At the r2SCAN+rVV10 shifted to the HSE06 gap level, triclinic C12H12Cl4N2Pt in No. 2 shows a n (λ = 589 nm, E at 46° to c) of 1.73, a RI at 589 nm (vibration direction 38° from b) of 2.09 and a refractive index at 589 nm nearly normal to the bc plane of 2.51.

At the HSE level, triclinic Li3Ni5OF11 in No. 1 shows a theoretical band gap E_g of 4.43 eV.

According to r²SCAN, tetragonal Sr4CaZn in No. 123 has a C11 of 31.7 GPa, a C12 of 4.4 GPa, a C13 of 11.0 GPa, a C33 of 25.9 GPa, a C44 of 10.9 GPa and a C66 of 5.8 GPa.

At the HSE level, monoclinic Nb2CoIrGe2 in No. 6 shows a theoretical band gap E_g of 1.42 eV.

According to r2SCAN+rVV10, rhombohedral Y7RuBr12 in No. 148 has an Y 4d contribution to N(E_F) in states per eV per Y atom of 0.53, a Ru 4d contribution to N(E_F) in states per eV per Ru atom of 0.075 and a Br 4p contribution to N(E_F) in states per eV per Br atom of 0.024.

According to r²SCAN, Ti5VS10 in P-1 has a C44 of 41.1 GPa, a C55 of 54.5 GPa, a C66 of 44.4 GPa, a C14 of 1.1 GPa, a C15 of -1.5 GPa and a C16 of 2.6 GPa.

According to r²SCAN, monoclinic Er2S3 in No. 11 has a bulk elastic modulus of 80 GPa.

According to r²SCAN, ScFePd6 in Fm-3m has a saturation magnetic polarisation J_s of 0.41 T and a spin polarization at the Fermi level of -21 %.

According to r2SCAN+rVV10, trigonal AlThI in No. 164 has an atomic volume of 31.3 Å³ per atom.

Experiment gives MnPS3 (monoclinic, C2/m) an optical gap of 3.0 eV. According to HSE, trigonal MnPS3 in No. 162 has a theoretical E_g (direct) of 2.94 eV.

According to r2SCAN+U, orthorhombic CaNi2O(PO4)2 in No. 62 has a P–O nearest-neighbor distance of 1.52 Å, a Ni–O nearest-neighbor distance of 1.84 Å and a Ca–O nearest-neighbor distance of 2.26 Å.

At the r2SCAN shifted to the HSE06 gap level, triclinic RaH2SiP4O14 in No. 2 shows a RI at 589 nm (vibration direction 19° from b) of 1.59, a n (λ = 589 nm, E at 39° to c) of 1.61 and a n(589 nm) at 23° from the a axis of 1.63.

At the r²SCAN level, monoclinic Sc2Mn2GeSiC in No. 8 shows a Sc 3d contribution to N(E_F) in states per eV per Sc atom of 0.46, a Mn 3d contribution to N(E_F) in states per eV per Mn atom of 0.82, a Ge 4s contribution to N(E_F) in states per eV per Ge atom of 0.016, a Ge 4p contribution to N(E_F) in states per eV per Ge atom of 0.21, a Si 3p contribution to N(E_F) in states per eV per Si atom of 0.18 and a C 2p contribution to N(E_F) in states per eV per C atom of 0.073.

According to r²SCAN, monoclinic LaTa2O5N in No. 4 has an energy spacing of the two uppermost valence bands of 0.00 eV.

According to r²SCAN, tetragonal Ca2Cu7Ga in No. 115 has a mean Bader charge on calcium atoms of 1.41 e, a mean Bader charge on copper atoms of -0.40 e and a mean Bader charge on gallium atoms of -0.03 e.

At the r²SCAN level, monoclinic Y6Ni2N in No. 14 shows a net magnetization of 0.00 μB/atom.